| Crystal | Symmetry | Functional | Formation energy referenced to the P2/m phases of TaNbO5 and TaVO5 [meV per atom] |
|---|---|---|---|
| tantalum niobium vanadium oxide (Ta2NbVO10) | Pm | PBE | 1.210 |